Simulation summary

Formula; Symmetry; Case; Theory; Remark; Result
Ti3TaNb; C2/m, #12; -; SevenNet-l3i5 (machine-learned potential); -; bulk modulus 130 GPa
Pt3Cu2Al3; P4mm, #99; Cd_{Cu} defect (next to 8 Al and 4 Pt), 1 in 8; r²SCAN+rVV10; -; density of states within about 0.4 eV of the Fermi level 0.352 states/eV per atom
SnPtS2Se2; C2, #5; -; N12; -; formation energy -0.12 eV per atom
HgZn2SSe2; Imm2, #44; I_{Se} defect (next to 2 Hg and 2 Zn), 1 in 10; r²SCAN+D3(BJ)-ATM+SOC; doubtful: it includes the strain energy of another functional's geometry; substitution energy 1.19 eV
PdSiS3; C2/m, #12; -; DFT (r2SCAN); doubtful: it includes the strain energy of another functional's geometry; formation energy -0.64 eV per atom
SbSI; C2/m; neutral Sb interstitial, 36-atom cell, from the pure elements; vdW-DF2; doubtful: it includes the strain energy of another functional's geometry; formation energy 2.78 eV
BaGa2Al4; -; (110) surface slab, about 9 Å thick (on the ordered crystal's own axes); WC; doubtful; density of states within about 0.2 eV of the Fermi level 0.376 states/eV per atom
Y2Sc3InN6; C2, #5; As_{N} defect (site 1 of 3), 1 in 18; hybrid DFT (HSE06); -; substitution energy 3.61 eV